Calculated properties

crystal	symmetry	system	theory	lowest zone-center optical phonon frequency (negative if imaginary) [cm^-1]
Hg4SSe3	P3m1	-	PET-OMat-S (machine-learned potential)	21.45
high quartz (silicon(IV) oxide)	-	(10-10) plane strained biaxially by +1.5%	non-SCC DFTB (tight binding)	21.50
MoP	P-6m2	-3% biaxial strain in the (10-10) plane	revPBE	411.0
Ga3O7P	R3m, No. 160	-	MACE-MPA-0 (machine-learned potential)	60.20